We ran r²SCAN+rVV10 on ordered Mg0.8Cd0.2S(310) (space group I4/m, tetragonal) (atoms: as cut, against: water) and found that its semilocal ionization energy is 4.89 eV and its electron affinity at the semilocal level is 2.29 eV.

When Ca2BiI (space group R-3m) is calculated with HSE06 with spin-orbit coupling where it matters, at 300 K, the HSE06 density-of-states hole mass mdh is 0.41 m0.